DFT results

Formula; Symmetry; System; Theory; Shear modulus [GPa]; Young's modulus [GPa]
K3Zn2GaSb3; P31m; -; r2SCAN+rVV10; 20; 48
orthorhombic iron ruthenium phosphide FeRuP; #62; spin-restricted; r2SCAN meta-GGA; 105; 281
Sc2SnF8; P4/nmm; -; r2SCAN+rVV10; 15.2; 38.4
tetragonal Sc-Co-Al compound ScCoAl5; #139; -; r2SCAN meta-GGA; 77; 186
orthorhombic strontium rhodium carbide SrRhC2; #38; -; r2SCAN meta-GGA; 26; 73
orthorhombic CPZr3; #63; -; r2SCAN meta-GGA; 104; 259
rhombohedral B2CrO6Tm; #148; -; DFT (PBE); 78; 202
monoclinic FeHO4Si; #6; -; r2SCAN meta-GGA; 132; 324